First-principles data

| compound | symmetry | system | functional | substitution energy [eV] |
|---|---|---|---|---|
| zirconium iridium phosphide (ZrIrP) | P31m | point defect Fe(Ir), 1-in-9 replacement | r²SCAN | 0.40 |